According to DFT-PBEsol, HfSiGe2 (P-4m2) has an electronic density of states near the Fermi level (within about 0.2 eV) of 0.539 states/eV per atom and a mean Fermi velocity ⟨v$_F$⟩ of 3.137 10⁵ m/s.
According to DFT (LDA), NiGeAs (F-43m) has an electronic density of states near the Fermi level (within about 0.2 eV) of 0.576 states/eV per atom and a mean Fermi velocity ⟨v$_F$⟩ of 6.248 10⁵ m/s.
At the DFT-PBEsol level, millerite (NiS) shows an electronic density of states near the Fermi level (within about 0.2 eV) of 0.478 states/eV per atom.
According to WC, CsCl-type SiRu (Pm-3m) has an electronic density of states near the Fermi level (within about 0.2 eV) of 0.148 states/eV per atom.